crystal & case & functional & remark & result \\
\hline
In$_2$O$_3$ in the amorphous state & In atom (neighbours O at 2.11, 2.13, 2.16, 2.17 and 2.30 Å; H at 1.89 Å; nearest metal In at 3.16 Å; 1.89 Å from the defect) at interstitial H (charge -1; as H on metal; nearest metals In at 1.9 Å, In at 2.0 Å, In at 2.9 Å, In at 3.1 Å and In at 3.1 Å) & r2SCAN meta-GGA & not checked against measurements; a learned potential made the glass; usually not the lowest form at this charge; without the cell's charged background, about 0.2 eV higher per unit of positive charge; with the core hole its sign may differ & initial-state In 1s binding-energy shift (relative to its element's mean in the defect-free film) -0.17 eV; initial-state In 1s binding-energy shift (relative to the same atom without the defect) -0.27 eV \\
near-interface O vacancy in HfO$_2$/Si(001) & depth 3.8 Å in a-HfO$_2$ from interface 1, top Si(001) face/HfO$_2$, site bound to 4 Hf & r2SCAN meta-GGA & one site in one model; one charge is only metastable; the same calculation in HSE06 missed its lab check & transition level above valence band of Si (+1/0) 1.57 eV \\
amorphous gallium-zinc oxide (5:1 Ga:Zn) & O vacancy holding one H (charge 0; as H on metal; the missing O was bonded to 3 Ga; nearest metals Ga at 1.7 Å, Ga at 1.8 Å, Ga at 2.4 Å, Ga at 3.4 Å and Ga at 3.7 Å) & r2SCAN meta-GGA & not checked against measurements; a learned potential made the glass; this form is never the stable one in HSE06 & standard deviation of the whole ESR pattern from In, Ga and H hyperfine splittings 49.7 mT; standard deviation of the whole ESR pattern from In, Ga and H hyperfine splittings (without the nucleus that adds most) 22.7 mT; participation ratio of the spin (as a share of a cell of about 170 atoms) 0.044 \\
a-SiO$_2$ with a surface OH coverage of 4.1 per nm² & Mo(CO)6 adsorbed on a full inhibitor layer of benzotriazole (bound by benzotriazole + OH* → C6H4N3* + H2O; 2.1 per nm²), 1.45 nm² surface unit cell, gas-phase pressure of 10 Pa & transition-state theory on optB88-vdW//r²SCAN+rVV10 & not checked against measurements; one patch of a glass that a learned potential made; the slab has a lower form; with estimated vibrations & log10 of the equilibrium fractional coverage by the intact molecule, ignoring reactions (250 °C) -4.4 \\